{"formula": "(0001) face of β-Si3N4 carrying 6.0 Si–H and 6.0 NH per nm²", "case": "etch step (*N)2(*NH)SiH + HF(g) + HF(g) → (*N)2(*NH)SiF + HF(g) + H2(g) (HF replacing H, with a second HF as the proton's relay), supercell cross-section 1.50 nm²", "xc": "rev-vdW-DF2//r2SCAN+rVV10", "remark": "not checked against measurements", "pre-reaction coadsorption energy of the two molecules (negative values indicate binding) [eV]": -0.98, "overall reaction energy (isolated reactants to isolated products) [eV]": -1.49, "energy of the adsorbed products relative to the separated reactants [eV]": -1.90, "desorption energy E_des of both gas-phase products [eV]": 0.41}
{"formula": "rutile SnO2", "case": "Ni replacing Sn (NiSn), charge +1, spin 1/2, about C2v symmetry, nucleus: Sn with 6 O at 2.05 to 2.09 Å, 3.63 Å from the atom with the most spin, mean of 2 alike", "xc": "r2SCAN on HSE06 geometries", "spin density integrated over the atom's Voronoi cell [electrons]": -0.001}
{"formula": "melt-quenched amorphous InGaZnO4 (quench rate 270 K/ps)", "case": "In atom (with a share of the trapped electrons; neighbours O at 2.10, 2.13, 2.26 and 2.47 Å; nearest metal In at 2.75 Å; 2.95 Å from the defect) at interstitial H (charge -1; as a hydroxyl; nearest metals Zn at 2.3 Å, Zn at 2.4 Å, In at 3.0 Å, Ga at 3.0 Å and In at 3.0 Å)", "xc": "LAK on r2SCAN geometries", "remark": "such values missed their lab check, which had only other elements; a learned potential made the glass; metals trap two of the electrons, and in HSE06 such forms are almost never as stable as charge +1", "¹¹⁵In NMR quadrupolar coupling parameter C_Q [MHz]": -360, "EFG asymmetry parameter η": 0.62}
{"formula": "amorphous indium gallium zinc oxide with an atomic ratio of In:Ga:Zn = 2:3:1", "case": "O atom (of a hydroxyl; neighbours Ga at 1.91 Å (which has 4 O), In at 2.25 Å (5 O), Zn at 2.45 Å (5 O); H at 0.982 Å; 0.98 Å from the defect) at interstitial H (charge +1; as a hydroxyl; nearest metals Ga at 2.5 Å, In at 2.7 Å, In at 2.9 Å, Zn at 3.1 Å and Ga at 3.1 Å), spectrum broadened by 1 eV, photon energies calibrated using the experimental ZnO peak", "xc": "r2SCAN with half a core hole", "remark": "such values missed their lab check; a learned potential made the glass", "O K-edge XANES onset energy at σ = 0.25 Mb [eV]": 533.66, "center of mass of the O K-edge XAS spectrum between 528 and 548 eV [eV]": 540.10, "photon energy at the only peak of the oxygen K-edge X-ray absorption spectrum [eV]": 539.3}
{"formula": "clean monoclinic ZrO2(-111) surface", "case": "surface Zr atom (bonded to 6 O, and to F of the adsorbate; 0.8 Å below the adsorbate-free surface's top heavy atom; one of 2 alike) beside reacted CF2 (split into CF (on O and Zr) and F (on Zr)), adsorption density 0.75 nm⁻²", "xc": "r2SCAN on r2SCAN+rVV10 geometries", "remark": "other products may be lower", "ground-state q_Bader(Zr) [e]": 2.66, "Bader charge on Zr in the core-hole state, including the charge of the hole [e]": 2.71, "spread of the Zr 3d5/2 initial-state shifts across like atoms (highest minus lowest) [eV]": 0.12}
{"formula": "NiSi", "sg": "Pnma", "case": "Os on Ni's site, rich limits set by the pure elements or spontaneous vacancies, ignoring other compounds", "xc": "r2SCAN", "remark": "not checked against measurements", "solution energy of Os under Ni-rich conditions, relative to bulk Os [eV]": 0.33, "solution energy of Os under Si-rich conditions, relative to bulk Os [eV]": -0.61}
{"formula": "the aqueous cleavage of the Si-Si bond of SiH(OH)2-SiH3 (a cluster model of silicon) by water (helped by H3PO4)", "case": "3 further explicit waters, etchant at 1 mol/L, direct path with no adduct", "xc": "ωB97M-V/SMD//B3LYP-D4", "remark": "this method missed its lab check", "gas-phase electronic contribution to the activation free energy at 25 °C [kJ mol⁻¹]": 25.6, "ΔΔG‡_solv (continuum model, 25 °C) [kJ mol⁻¹]": 18.0, "zero-point correction to the Gibbs free energy barrier at 25 °C [kJ mol⁻¹]": 4.3, "ΔH‡_thermal (25 °C, excl. ZPE) [kJ mol⁻¹]": -2.8, "-TΔS term in the Gibbs free energy barrier at 25 °C [kJ mol⁻¹]": 57.3}
{"formula": "CH4 adsorbed on Al-terminated D023-ZrAl3(110)", "xc": "r2SCAN+rVV10//rev-vdW-DF2", "remark": "the same calculation in rev-vdW-DF2 missed its lab check on binding energies", "ΔG_ads (harmonic approximation, 200 °C, 10 Pa) [eV]": 0.66, "ΔG_ads (harmonic approximation, 300 °C, 10 Pa) [eV]": 0.81, "ΔG_ads (harmonic approximation, 400 °C, 10 Pa) [eV]": 0.95}
{"formula": "sapphire (Al2O3)", "case": "defect pair of C replacing Al and F replacing O (CAl–FO), charge +1, spin 1/2, about C1 symmetry, nucleus: F with 3 Al at 1.85 to 2.11 Å, part of the defect, 2.97 Å from the atom with the most spin", "xc": "PBEsol on HSE06 geometries", "remark": "in a test radical the isotropic part was over 25% off the all-electron value", "Fermi contact hyperfine constant for ¹⁹F [MHz]": 19.1, "anisotropic ¹⁹F hyperfine constant b (A∥ = a + 2b) [MHz]": 2.27}
{"formula": "gaseous Zr(SiMe3)(OMe)3", "case": "name: trimethoxo(trimethylsilyl)zirconium", "xc": "ωB97M-V//ωB97X-D3(BJ)", "Si 3p weight in the hole orbital created by vertical ionization [%]": 42, "Zr 4d weight in the hole orbital created by vertical ionization [%]": 21, "C 2p weight in the hole orbital created by vertical ionization [%]": 10, "Zr 5s weight in the hole orbital created by vertical ionization [%]": 9, "H 1s weight in the hole orbital created by vertical ionization [%]": 8, "Si 3s weight in the hole orbital created by vertical ionization [%]": 4}
{"formula": "amorphous Si2N2O with 1.7 NH2, 3.4 OH and 3.4 NH per nm²", "case": "etch step (*NH)(*O)SiF2 + HCl(g) → (*NH)SiClF2 + *OH (HCl breaking the Si-O back bond; once the site has reacted with 1 HF), at the Si that starts bonded to F at 1.58, F at 1.60, O at 1.62 and N at 1.68 Å, whose 1.62 Å bond breaks, 1.18 nm² cell", "xc": "HSE06-D3(BJ)//r2SCAN+rVV10", "remark": "r2SCAN+rVV10 missed its lab check on barriers; a higher saddle may lie on the way; its edge-sharing tetrahedra may be unusually reactive; one patch of a glass that a learned potential made; one site of one small amorphous model; the saddle covers only a later part of the step; the saddle covers only part of the step; the surface is metastable, as it has a lower form", "back-reaction barrier [eV]": 1.00}
{"formula": "MoCl4_ads + Si_ads → MoCl3_ads + SiCl_ads on the tetragonal MoSi2(110) surface terminated by both Mo and Si", "xc": "r2SCAN+rVV10//rev-vdW-DF2", "remark": "this method puts whole depositions too far uphill", "energy of reaction with all species adsorbed separately [eV]": 0.67}
{"formula": "SiO2(101) (α-cristobalite, single SiOH: 4.9 nm⁻²)", "case": "C atom (in a molecule with no bond to the surface; bonded to 3 H and C; C-C 1.52 Å) of intact adsorbed Zr(NEtMe)4, adsorption density 0.61 nm⁻²", "xc": "PBEsol ΔSCF on r2SCAN+rVV10 geometries", "remark": "its lab check passed, but had no case like this; at best metastable, as a reacted form is lower", "binding energy E_b of the carbon 1s level with respect to the vacuum level of the surface without adsorbates (calibrated to one measured line) [eV]": 290.45}
{"formula": "pre-reaction complex of the gas-phase protolysis In(OH)2F + H2O → In(OH)3 + HF", "case": "spin singlet", "xc": "r2SCAN-D4//ωB97X-D3(BJ)", "remark": "not checked against measurements", "relative enthalpy at 298 K (vs. separated reactants) [kJ mol⁻¹]": -77.3}
{"formula": "the reaction Rh(EtCp)(cod)* → Rh(cod)* + (EtCp)* on Rh(111) precovered with 5.7 NH per nm²", "case": "1.57 nm² cell, cod: 1,5-cyclooctadiene", "xc": "optB88-vdW//rev-vdW-DF2", "remark": "the same calculation in rev-vdW-DF2 missed its lab check on clean surfaces' barriers; the saddle is mainly another motion than the bond's breaking", "E_a from the adsorbed reactant [eV]": 1.32}
{"formula": "Ni3Si", "sg": "Pm-3m", "case": "Ca on Si's site", "xc": "PBEsol on r2SCAN geometries", "remark": "not checked against measurements", "defect formation energy of dissolved Ca, chemical potentials fixed by bulk Ca and bulk Si [eV]": 3.45}